First-principles data

WMnIr6 [P4/mmm]; r2SCAN; sizes of spin moments (with spin-orbit coupling, Mn): 3.71 μB; net spin moment (with spin-orbit coupling): 3.63 μB per formula unit
Rb2KPbBr6 [P21/c]; r2SCAN+rVV10; sizes of spin moments (with spin-orbit coupling, Pb): 0.17 μB
FrAm(SO4)2 [P-1]; r2SCAN; sizes of spin moments (with spin-orbit coupling, Am): 5.28 μB; net spin moment (with spin-orbit coupling): 5.85 μB per formula unit
CoNi2Ir [Pmm2]; r2SCAN; sizes of spin moments (with spin-orbit coupling, Co): 2.14 μB; sizes of spin moments (with spin-orbit coupling, Ir): 0.74 μB; net spin moment (with spin-orbit coupling): 4.24 μB per formula unit
WBrCl3 [P-1]; r2SCAN+U+rVV10; sizes of spin moments (with spin-orbit coupling, W): 1.19 μB
PuTc2Ge2C [P4/mmm]; r2SCAN; sizes of spin moments (with spin-orbit coupling, Pu): 4.53 μB; net spin moment (with spin-orbit coupling): 5.36 μB per formula unit
Na3MnPu2Te6 [C2/m]; r2SCAN+rVV10; sizes of spin moments (with spin-orbit coupling, Mn): 4.47 μB; sizes of spin moments (with spin-orbit coupling, Pu): 4.58 μB; net spin moment (with spin-orbit coupling): 13.76 μB per formula unit
FrCu2F6 [I41/amd]; r2SCAN; sizes of spin moments (with spin-orbit coupling, Cu): 0.97 μB
Co2PdTe3 [P21/m]; r2SCAN+rVV10; sizes of spin moments (with spin-orbit coupling, Co): 1.77 μB; net spin moment (with spin-orbit coupling): 0.08 μB per formula unit
Tl2Ni(H2P2O7)2·2H2O [P-1]; r2SCAN+U+rVV10; sizes of spin moments (with spin-orbit coupling, Ni): 1.74 μB; net spin moment (with spin-orbit coupling): 2.00 μB per formula unit
CrHf3S8 [R-3m]; r2SCAN+rVV10; sizes of spin moments (with spin-orbit coupling, Cr): 2.62 μB
Y2NpO6 [P42/mnm]; r2SCAN; sizes of spin moments (with spin-orbit coupling, Np): 0.95 μB; net spin moment (with spin-orbit coupling): 0.95 μB per formula unit
K3Ag2NpCl9 [P-3m1]; r2SCAN+U; sizes of spin moments (with spin-orbit coupling, Np): 2.79 μB
Ca2Os2O7 [Fd-3m]; r2SCAN; sizes of spin moments (with spin-orbit coupling, Os): 1.04 μB
Rb2ReCl4F2 [C2/m]; r2SCAN+rVV10; sizes of spin moments (with spin-orbit coupling, Re): 1.34 μB
FrNiCl3 [P63/mmc]; r2SCAN+U+rVV10; sizes of spin moments (with spin-orbit coupling, Ni): 1.67 μB